{"formula": "Nb (columbium)", "sg": "Im-3m, cubic", "case": "H_i at the pure screw dislocation, b = (1/2)⟨111⟩,, b = 1/2⟨111⟩, ξ ∥ ⟨111⟩, defect repeated periodically every 8.5 Å along the line", "xc": "DFT (PBEsol)", "distance between H and its closest neighboring atom at the core [Å]": 1.97, "Loewdin partial charge of the hydrogen atom at the dislocation core [e]": -0.12, "core-centre distance of the minimum-energy site [Å]": 2.2, "ΔV/V (Voronoi) of its most favorable site in the clean core [%]": 1.8}